Computed values

tetragonal V12ZnHg3N2 (I4mm)
functional: PBEsol
density of states N(E) averaged over approximately E_F ± 0.4 eV: 0.882 states/eV per atom
ΔE_mix vs. P4/mmm V6Zn2N and P4/mmm V6Hg2N: -4.926 meV per atom